cubic Al7 Rh8 Sb1 (Fd-3m, No. 227), far configuration by DFT (PBEsol) → density of electronic states g(E) within roughly 0.4 eV on either side of the Fermi level 0.541 states/eV per atom, E_int of the pair (< 0 for attraction) -0.129 eV